Calculated properties

Calculations on gaseous In(OMe) (name: methoxoindium) with CCSD(T)//ωB97X-D3(BJ) (remark: not checked against measurements) yield a vertical ionization potential of 8.90 eV and an adiabatic IP of 8.39 eV.
With CCSD(T)//ωB97X-D3(BJ), we obtain for gaseous tmeda (name: tetramethylethylenediamine) a vertical ionization potential of 8.16 eV and an adiabatic IP of 7.24 eV.
With CCSD(T)//ωB97X-D3(BJ), we obtain for gaseous AlMe(OMe)2 (name: dimethoxo(methyl)aluminium) (remark: not checked against measurements) a vertical ionization potential of 10.39 eV and an adiabatic IP of 9.68 eV.
With B2GP-PLYP-D3(BJ)//ωB97X-D3(BJ), we obtain for gaseous MoO2(NH2)2 (name: diamidodioxomolybdenum) (remark: not checked against measurements; spin-contaminated) a vertical ionization potential of 9.74 eV.
With r2SCAN-D4//ωB97X-D3(BJ), we obtain for gaseous SbH2Me (name: dihydrido(methyl)antimony) (remark: not checked against measurements) a vertical ionization potential of 9.16 eV and an adiabatic IP of 8.66 eV.
Calculations on gaseous SbMe2 (name: dimethylantimony) with PBE0-D3(BJ)//ωB97X-D3(BJ) (remark: not checked against measurements) yield a vertical ionization potential of 7.57 eV, an adiabatic IP of 7.52 eV, an electron affinity (vertical) of 0.69 eV, an adiabatic electron affinity of 0.78 eV and a vertical detachment energy (VDE) of the anion of 0.78 eV.
Calculations on gaseous ZrOBr2 (name: dibromooxozirconium) with B2GP-PLYP-D3(BJ)//ωB97X-D3(BJ) (remark: not checked against measurements; an electronic state is unsure) yield a vertical ionization potential of 11.34 eV.
With PBE0-D3(BJ)//ωB97X-D3(BJ), we obtain for gaseous ZnCl(OPh) (name: chloro(phenoxo)zinc) (remark: not checked against measurements) a vertical ionization potential of 8.20 eV, an adiabatic IP of 7.92 eV, an electron affinity (vertical) of 0.24 eV, an adiabatic electron affinity of 1.24 eV and a vertical detachment energy (VDE) of the anion of 2.64 eV.
With r2SCAN-D4//ωB97X-D3(BJ), we obtain for gaseous Sb(NH2)3 (name: triamidoantimony) (remark: not checked against measurements) a vertical ionization potential of 8.39 eV and an adiabatic IP of 7.85 eV.
With PBE0-D3(BJ)//ωB97X-D3(BJ), we obtain for gaseous NbF5(OH2) (name: aquapentafluoroniobium) (remark: not checked against measurements) a vertical ionization potential of 13.50 eV, an adiabatic IE with rearrangement upon ionization of 11.50 eV, an electron affinity (vertical) of 0.70 eV, an adiabatic electron affinity of 1.53 eV and a vertical detachment energy (VDE) of the anion of 2.50 eV.
With B2GP-PLYP-D3(BJ)//ωB97X-D3(BJ), we obtain for gaseous Si(OH)2(OMe)2 (name: dihydroxydimethoxysilane) (remark: not checked against measurements) a vertical ionization potential of 10.66 eV and an adiabatic IP of 9.89 eV.
With B2GP-PLYP-D3(BJ)//ωB97X-D3(BJ), we obtain for gaseous tBuCl (name: tert-butyl chloride) a vertical ionization potential of 10.64 eV.
With PBE0-D3(BJ)//ωB97X-D3(BJ), we obtain for gaseous Sr(O2CH) (name: (formato)strontium) (remark: not checked against measurements) a vertical ionization potential of 5.29 eV, an adiabatic IP of 5.16 eV, an electron affinity (vertical) of 0.74 eV, an adiabatic electron affinity of 0.77 eV and a vertical detachment energy (VDE) of the anion of 0.84 eV.
With ωB97M-V//ωB97X-D3(BJ), we obtain for gaseous EtSH (name: ethanethiol) a vertical ionization potential of 9.27 eV and an adiabatic IP of 9.17 eV.
With r2SCAN-D4//ωB97X-D3(BJ), we obtain for gaseous B(CH2SiMe3)Cl2 (name: dichloro(trimethylsilylmethyl)borane) (remark: this method's mean absolute error is over its lab check's limit) a vertical ionization potential of 9.78 eV.
Calculations on gaseous InMe2(SiH3) (name: dimethyl(silyl)indium) with PBE0-D3(BJ)//ωB97X-D3(BJ) (remark: not checked against measurements) yield a vertical ionization potential of 8.65 eV, an adiabatic IP of 7.78 eV, an electron affinity (vertical) of 0.19 eV, an adiabatic electron affinity of 0.66 eV and a vertical detachment energy (VDE) of the anion of 1.34 eV.
With PBE0-D3(BJ)//ωB97X-D3(BJ), we obtain for gaseous W(CO)(PH3) (name: carbonyl(phosphine)tungsten) (remark: not checked against measurements) a vertical ionization potential of 6.71 eV, an adiabatic IP of 6.35 eV, an electron affinity (vertical) of 1.09 eV, an adiabatic electron affinity of 1.16 eV and a vertical detachment energy (VDE) of the anion of 1.22 eV.
Calculations on gaseous FeF2(CO)4 (name: tetracarbonyldifluoroiron) with B2GP-PLYP-D3(BJ)//ωB97X-D3(BJ) (remark: not checked against measurements; a ground state's spin is unsure) yield a vertical ionization potential of 9.54 eV and an adiabatic IP of 8.42 eV.
With ωB97M-V//ωB97X-D3(BJ), we obtain for gaseous CoOF (name: fluorooxocobalt) (remark: not checked against measurements; the double hybrid and the other functionals disagree; spin-contaminated) a vertical ionization potential of 11.70 eV.
Calculations on gaseous BF3(OH2) (name: aquatrifluoroboron) with ωB97M-V//ωB97X-D3(BJ) (remark: not checked against measurements; unsure, as CCSD(T) disagrees) yield a vertical ionization potential of 13.96 eV.
With B2GP-PLYP-D3(BJ)//ωB97X-D3(BJ), we obtain for gaseous BMeCl (name: chloro(methyl)boron) (remark: not checked against measurements) a vertical ionization potential of 8.03 eV, an electron affinity (vertical) of 0.14 eV, an adiabatic electron affinity of 0.51 eV and a vertical detachment energy (VDE) of the anion of 1.05 eV.
Calculations on gaseous GaMe(NMe3) (name: methyl(trimethylamine)gallium) with r2SCAN-D4//ωB97X-D3(BJ) (remark: not checked against measurements) yield a vertical ionization potential of 6.72 eV and an adiabatic IP of 6.22 eV.
Calculations on gaseous TaO(OH)3 (name: trihydroxooxotantalum) with ωB97M-V//ωB97X-D3(BJ) (remark: not checked against measurements) yield a vertical ionization potential of 11.55 eV and an adiabatic IP of 10.04 eV.
Calculations on gaseous GeFBr (name: bromofluorogermylene) with ωB97M-V//ωB97X-D3(BJ) yield a vertical ionization potential of 10.52 eV.
With r2SCAN-D4//ωB97X-D3(BJ), we obtain for gaseous PbI3 (name: lead triiodide) (remark: not checked against measurements) a vertical ionization potential of 8.40 eV, an adiabatic IE with rearrangement upon ionization of 7.97 eV and an adiabatic electron affinity of 4.14 eV.
Calculations on gaseous AlH2(nPr) (name: dihydrido(propyl)aluminium) with r2SCAN-D4//ωB97X-D3(BJ) (remark: this method's mean absolute error is over its lab check's limit) yield a vertical ionization potential of 9.39 eV.
Calculations on gaseous Hf(SiMe3)Cl3 (name: trichloro(trimethylsilyl)hafnium) with PBE0-D3(BJ)//ωB97X-D3(BJ) (remark: not checked against measurements) yield a vertical ionization potential of 8.47 eV, an adiabatic IP of 7.78 eV, an electron affinity (vertical) of 0.75 eV, an adiabatic electron affinity of 1.09 eV and a vertical detachment energy (VDE) of the anion of 1.82 eV.
Calculations on gaseous SiH3(OSiMe3) (name: (trimethylsiloxy)silane) with r2SCAN-D4//ωB97X-D3(BJ) (remark: not checked against measurements) yield a vertical ionization potential of 9.61 eV and an adiabatic IP of 9.06 eV.
With B2GP-PLYP-D3(BJ)//ωB97X-D3(BJ), we obtain for gaseous Se(SiMe3)F (name: fluoro(trimethylsilyl)selenium) (remark: not checked against measurements) a vertical ionization potential of 8.79 eV, an adiabatic IP of 8.47 eV, an electron affinity (vertical) of 0.11 eV, an adiabatic electron affinity (rearranged anion) of 2.00 eV and a VDE (rearranged anion) of 3.73 eV.
Calculations on gaseous InH3(PMe3) (name: trihydrido(trimethylphosphine)indium) with CCSD(T)//ωB97X-D3(BJ) (remark: not checked against measurements) yield a vertical ionization potential of 9.27 eV and an adiabatic IE to a weakly bound cationic complex of fragments of 6.89 eV.
With r2SCAN-D4//ωB97X-D3(BJ), we obtain for gaseous RuH(CO)4 (name: tetracarbonylhydridoruthenium) (remark: not checked against measurements) a vertical ionization potential of 7.97 eV, an adiabatic IP of 7.20 eV, an electron affinity (vertical) of 2.04 eV, an adiabatic electron affinity of 2.71 eV and a vertical detachment energy (VDE) of the anion of 3.52 eV.
With B2GP-PLYP-D3(BJ)//ωB97X-D3(BJ), we obtain for gaseous SiH(vinyl) (name: hydrido(vinyl)silicon) (remark: not checked against measurements) a vertical ionization potential of 8.56 eV, an adiabatic IP of 8.09 eV, an electron affinity (vertical) of 0.81 eV, an adiabatic electron affinity of 0.92 eV and a vertical detachment energy (VDE) of the anion of 0.94 eV.